Cu2AgTeS3Cl (Cm, No. 8) by rSCAN (remark: doubtful: it includes the strain energy of another functional's geometry) -> energy of mixing ΔE_mix (reference states: Cu3TeS3Cl and Ag3TeS3Cl, both in space group R3m) -2.364 meV atom⁻¹